Within r2SCAN meta-GGA, the (010) surface plane of NdRuSi₂ (#11) is found to have an E_vac − EF of 3.84 eV. Al₄C₇Si₄ (#166) was studied in HSE06 hybrid DFT, where its computed electronic band gap equals 1.64 eV. Bi₃O₇Ru (#20) was studied in HSE06 hybrid DFT, where its computed electronic band gap equals 1.07 eV. WFeBi2 (P3m1) was studied in r2SCAN+rVV10 (remark: the magnetic order is undecided), where its magnetic moment equals 0.67 μB/atom. Mn₂₃W₆ (#1) was studied in r2SCAN meta-GGA, where its density equals 9.96 g/cm³, its formation energy with respect to competing phases equals 134 meV per atom, its cohesive energy Ec equals 4.08 eV atom⁻¹ and its DOS at EF equals 0.80 per eV per atom. Hf2SiO6 (P312) was studied in r2SCAN meta-GGA, where its atomic volume equals 10.8 Å3/atom. CHBNF3 (Pnma) was studied in G0W0 from r2SCAN, where its computed minimum direct band gap (G0W0+SOC) equals 12.80 eV and its computed G₀W₀+SOC gap difference Eg(direct) − Eg(fundamental) equals 0.00 eV. Within r2SCAN meta-GGA, CrLaO₆RuSr (#13) is found to have an enthalpy of formation of -2.60 eV atom⁻¹. PtIrBr7 (C222) was studied in r2SCAN+rVV10, where its enthalpy of formation equals -0.33 eV atom⁻¹. AgAlAs₂Cs₂ (#84) was studied in r2SCAN+rVV10, where its atomic volume equals 32.1 Å3/atom. Within r2SCAN meta-GGA, CoRh₃Sr₆ (#193) is found to have an enthalpy of formation of -0.03 eV atom⁻¹. MoNa₄Se₅ (#79) was studied in r2SCAN meta-GGA, where its computed electronic band gap equals 0.40 eV.